PET-OMAD-S (machine-learned potential) gives Pb₄Se₂TeS (No. 8) a B0 of 47 GPa.